Ag6 As1 P1 Te8 [Pm, no. 6] | LDA (remark: doubtful: it includes the strain energy of another functional's geometry) | enthalpy of formation: 0.20 eV atom⁻¹
Ag2 Li1 Sb2 Yb1 [P-3m1, no. 164], (0001) biaxial strain, ε∥ = +3%, ε⊥ = 0 | PBEsol | strain energy: 17.57 meV per atom | mean in-plane stress σ∥ (positive = tensile): 4.078 GPa
Cs2NiH5 [P4/mmm] | r²SCAN | average volume per atom: 19.1 Å³ per atom
Mo2 Se4 Te2 Zr1 [P3m1, no. 156] | r2SCAN+rVV10 | density of electronic states g(E) within roughly 0.2 eV on either side of the Fermi level: 0.390 states/eV per atom
Zr5Se6Te4 [P-3m1] | rVV10 | lowest zone-center optical phonon frequency (negative if imaginary): 13.03 cm⁻¹
L12 TaCo3, +3% strain applied along the [111] axis | r²SCAN | a-axis lattice constant: 3.625 Å | crystallographic density Dx: 12.48 g/cm³ | ⟨dNN⟩: 2.532 Å | shortest Ta–neighbor distance in the first coordination shell: 2.532 Å | maximum first-shell Ta–neighbour separation r_max: 2.594 Å | average transverse strain: -0.587 % [measured: unstrained TaCo3 (α, Cu3Au type, Pm-3m): density = 12.25 g/cm³ (X-ray density, metastable phase, X-ray diffraction); unstrained TaCo3 (α, fcc, Pm-3m): a = 3.647 Å]
Mn2 O6 Sn1 Zn1 [R3, no. 146], spin-restricted | r²SCAN | ΔE vs. FM start: 2122 meV per Mn atom
Al1 As2 B1 Ga1 P1 [P1, no. 1] | HSE06 | calculated energy gap: 1.29 eV
Ca1 Hf1 O6 Pb2 [P4mm, no. 99] | r2SCANh | calculated smallest direct gap: 2.951 eV
Fe1 Ge1 O1 S1 [P4/nmm, no. 129] | rev-vdW-DF2 | average volume per atom: 18.0 Å³ per atom
Au1 Co3 Sn6 [R-3m, no. 166] | PBEsol (remark: without LO-TO splitting) | maximum zone-center phonon frequency (no LO-TO splitting): 213 cm⁻¹
Sc8 Se9 Te3 [C2, no. 5], ε_biax = +1.5% in the (010) plane | MACE-MPA-0 (machine-learned potential) | average volume per atom: 26.5 Å³ per atom
Lu3AlO6 [Cmc21], +1.2% biaxial strain in the (100) plane | PBEsol | strain energy: 3.307 meV per atom | mean in-plane stress σ∥ (positive = tensile): 3.906 GPa
In1 Sb2 Zn2 [I4/mmm, no. 139], ε_biax = -1.2% in the (110) plane | PBEsol | calculated energy gap: 0.00 eV
Co3 Ge1 [Cmcm, no. 63], ferromagnetic | PBEsol (remark: doubtful) | density of electronic states g(E) within roughly 0.2 eV on either side of the Fermi level: 0.646 states/eV per atom
Ag1 Ga4 Ni1 Pt2 [Pm, no. 6] | vdW-DF2 | calculated energy gap: 0.00 eV
Ce2O3 [P-3m1] | r²SCAN | degree of spin polarisation around EF: 99.96 % | max. atomic spin moment ms: 0.929 Bohr magnetons
WO3 [P4/nmm], +2.25% shear strain between [001] and [100] | GAM | strain energy: 0.926 meV per atom | shear stress: 0.929 GPa
Ge1 La1 N2 O2 Sc1 [P3m1, no. 156] | r²SCAN | average volume per atom: 15.8 Å³ per atom
Ag1 Au1 Pd2 Sn4 [P-3m1, no. 164] | r²SCAN | crystallographic density Dx: 9.617 g/cm³ | ⟨dNN⟩: 2.763 Å | a-axis lattice constant: 4.183 Å | c lattice constant: 11.31 Å | average Ag-site bond length (8 nearest neighbors): 2.858 Å
Au2 Ge1 O4 Sr1 [I222, no. 23] | SevenNet-l3i5 (machine-learned potential) | average volume per atom: 17.6 Å³ per atom
Ca1 Fe1 O6 Sb2 [R3, no. 146] | LDA+U | net spin moment: 0.40 μ_B/atom
I [I4/mmm, no. 139] | rev-vdW-DF2 | density of electronic states g(E) within roughly 0.2 eV on either side of the Fermi level: 0.515 states/eV per atom | average electron speed at the Fermi level: 12.07 10⁵ m/s
Cd2 Se1 Te1 [P-4m2, no. 115] | Stillinger-Weber (force field) | lowest zone-center optical phonon frequency (negative if imaginary): 88.54 cm⁻¹
La2PtBi2 [P63/mmc] | SevenNet-l3i5 (machine-learned potential) | elastic modulus C44: 25.85 GPa | Poisson's ratio (Hill): 0.384 | polycrystalline longitudinal sound velocity: 3.054 km s⁻¹ | aggregate shear-wave velocity VS: 1.325 km s⁻¹ | ΘD (elastic): 141.4 K
Cd1 Pb1 Sn1 Te3 [P3m1, no. 156], ε_biax = +3.6% in the (0001) plane | r²SCAN | strain energy: 15.97 meV per atom | mean in-plane stress σ∥ (positive = tensile): 2.195 GPa
La2Se2HF [P-6m2] | rSCAN | calculated energy gap: 2.21 eV
Mg2 O5 Te1 [Cmcm, no. 63] | mTASK | hole effective mass (harmonic mean over directions): 2.415 mₑ | median optical excitation energy: 12.36 eV
Ag1 O8 S2 Sc1 [C2/m, no. 12] | MACE-MPA-0 (machine-learned potential) | average volume per atom: 15.3 Å³ per atom
Fe1 Hf2 Si1 [Pmmn, no. 59] | PBEsol | density of electronic states g(E) within roughly 0.2 eV on either side of the Fermi level: 0.795 states/eV per atom | degree of spin polarisation around EF: -2.88 % | max. atomic spin moment ms: 0.226 Bohr magnetons | ΔE relative to Cmcm: 12.57 meV per atom
Br1 H4 P1 [P4/nmm, no. 129] | r2SCAN+D3(BJ) | hole effective mass (harmonic mean over directions): 2.563 mₑ
Ca1 Na1 Sn1 Tl1 [F-43m, no. 216] | PET-OMat-S (machine-learned potential) | lowest zone-center optical phonon frequency (negative if imaginary): 41.34 cm⁻¹